{"compound": "reactant complex of the gas-phase abstraction Ir(EtCp)(CO)2 + H → Ir(cyclo[C(CHCH3)CHCHCHCH])(CO)2 + H2", "system": "doublet", "method": "ωB97M-V//ωB97X-D3(BJ)", "remark": "not checked against measurements", "relative enthalpy ΔH at 298 K (isolated reactants taken as zero) [kJ mol⁻¹]": -106.8}
{"compound": "amorphous mixed oxide of indium, gallium and zinc in the atomic proportions 1:3:6", "system": "Zn atom (bonded to 5 O at 1.92 to 2.33 Å), defect-free, quenched sample 6", "method": "HSE06 on r²SCAN geometries", "remark": "such values missed their lab check; a learned potential made the glass", "⁶⁷Zn quadrupole coupling constant (C_Q) [MHz]": -18.7}
{"compound": "(001) facet of monoclinic HfO2 hydroxylated to 7.6 bridging OH sites per nm²", "system": "band of the bend of OH bonded to two Hf (the 2nd highest in wavenumber of 5 such; one mode per cell) at the reacting site after the step O-H* + (O)2HfCl2* → (O)3HfCl* + HCl (earlier: HfCl4 binds at O-H and loses Cl as HCl, then the grafted group loses Cl as HCl to another O-H; one surface proton had also moved), 1.1 nm² cell", "method": "r²SCAN+rVV10", "remark": "not checked against measurements; the product may have lower forms", "IR band intensity per simulation cell (electric field along the surface normal) [km/mol]": 0.4}
{"compound": "the transition state of the gas-phase protolysis TaH2Cp2(OH) + H2O → TaHCp2(OH)2 + H2", "system": "singlet path", "method": "ωB97X-D3(BJ)", "magnitude of ν_imag [cm^-1]": 1061, "additional inter-reactant Ta–H bond distance [angstrom]": 2.00, "bond order (Mayer) of the additional Ta···H bonding interaction between the reactants": 0.23, "q_Hirshfeld (first reactant fragment) [e]": 0.07}
{"compound": "4H-SiC", "space_group": "P63mc", "system": "Cl on C's site next to vanadium (V, which isn't a vacancy) on Si's site, 4H polytype, charge 0, spin 1, on the quasi-cubic site of C and the quasi-cubic site of Si, about Cs symmetry, nucleus: Cl with 2 Si at 2.23 to 2.24 Å and 1 V at 2.35 Å, part of the defect, 2.35 Å from the atom with the most spin", "method": "PBEsol on HSE06 geometries", "remark": "the isotropic part lacks core polarization; in a test radical the isotropic part was over 25% off the all-electron value", "isotropic part of the ³⁵Cl hyperfine interaction [MHz]": 0.09, "b(³⁵Cl) (with A∥ = a + 2b) [MHz]": -1.02}
{"compound": "(101) face of α-cristobalite (SiO2) bearing 4.9 single silanols (≡Si–OH) per square nanometre", "system": "reaction O-Si(SiCl3)Cl2* + H2O2 → O-Si(SiCl3)Cl(OOH)* + HCl (co-reactant's ligand exchange; following O-H* + Si2Cl6 → O-Si(SiCl3)Cl2* + HCl; the grafted Si is bonded to one O of the surface; SiCl3 = trichlorosilyl), 1.63 nm² cell", "method": "transition-state theory on HSE06-D3(BJ)//r²SCAN+rVV10", "remark": "r2SCAN+rVV10 missed its lab check on barriers", "log10(kf/s⁻¹) at 300 °C starting from the adsorbed pre-reaction complex": 4.2, "log10(kf/s⁻¹) at 400 °C starting from the adsorbed pre-reaction complex": 5.3}
{"compound": "Ta2N", "space_group": "P-31m, trigonal", "system": "interstitial helium (He_i) diffusion, in the fastest direction, within the (001) plane, under 1 bar of He, as if the solution stayed dilute and no compound formed", "method": "RPBE + harmonic transition-state theory on rescaled r²SCAN geometries and vibrations", "remark": "not checked against measurements; reaching this path from the most stable site may cost more", "common logarithm of the permeability coefficient in atoms per metre per second at 100 °C": -53.7, "common logarithm of the permeability coefficient in atoms per metre per second at 400 °C": -22.7, "common logarithm of the permeability coefficient in atoms per metre per second at 800 °C": -8.3}
{"compound": "monolayer PtSe2 on a polar monolayer of CuBiP2Se6", "system": "√3×√3 on 1×1 cells, rotated by 30°, the polar layer strained to fit, the polar layer's dipole towards PtSe2, which lies on its side with the Cu", "method": "r²SCAN+rVV10", "remark": "not checked against measurements", "valence band maximum relative to the vacuum above (at 0.47 of the way from Γ to M in the supercell's folded zone) [eV]": -5.706, "proportion of the valence-band-edge state localised in layer 1 from the bottom [%]": 74, "proportion of the valence-band-edge state localised in layer 2 from the bottom [%]": 26, "conduction band minimum relative to the vacuum above (at 0.71 of the way from Γ to K in the supercell's folded zone) [eV]": -4.398, "fraction of the CBM state localized on layer 1 from the bottom [%]": 8, "fraction of the CBM state localized on layer 2 from the bottom [%]": 92}
{"compound": "Ta5N6", "space_group": "P63/mcm, hexagonal", "system": "Ag_i", "method": "DFT-r2SCAN", "remark": "not checked against measurements; the ideal crystal is unstable in this method", "E_sol(Ag) vs. bulk Ag [eV]": 4.54}
{"compound": "bare TiO2(110) in the rutile structure", "system": "ordered monolayer of the amine C6H7N (R-NH2 → RNH2*, R = phenyl), 3.49 molecules per nm², 2 per cell", "method": "r²SCAN+rVV10 on rev-vdW-DF2 geometries", "remark": "not checked against measurements; sensitive to the slab's thickness", "reaction energy per molecule relative to the uncoated surface and gas-phase molecules (negative = favorable) [eV]": -1.55}
{"compound": "bare Ir(111) surface", "system": "band of the skeletal bend at N bonded to two C and two Ir (mixed with the rock of CH3 bonded to N; the highest in wavenumber of 3 such; one mode per cell) at the reacting site before the step NMe2* + H* → HNMe2 (earlier: HNMe2 dissociates at a bond to H), 1.0 nm² cell", "method": "rev-vdW-DF2", "remark": "not checked against measurements", "IR band intensity per simulation cell (electric field along the surface normal) [km/mol]": 0.0}
{"compound": "beta-Ga2O3", "space_group": "C2/m", "system": "C on O's site, on the 4i site with 3 Ga neighbours at a mean 1.87 Å", "method": "DD-RSH-CAM", "remark": "a further charge may be stable", "highest stable defect charge state [e]": 6}